| crystal | space group | system | theory | result |
|---|---|---|---|---|
| PdTaNbS6 | Cm | sheet, 2 layers | DFT (LDA) | D(E) averaged from about 0.2 eV below to about 0.2 eV above EF 0.154 states/eV per atom |
| GeSiO4(001) surface | P21/c, #14 | 9.4 Å thick layer | HSE06@PBE | ionization potential 8.51 eV |
| Ti2CoCuSb2 | R3m | (11-20) surface, 6.3 Å film | revPBE | D(E) averaged from about 0.2 eV below to about 0.2 eV above EF 0.781 states/eV per atom |
| TaIrSi2(110) surface | Pmn21, #31 | 10.0 Å thick layer | DFT-PBE | E_vac − EF 4.65 eV |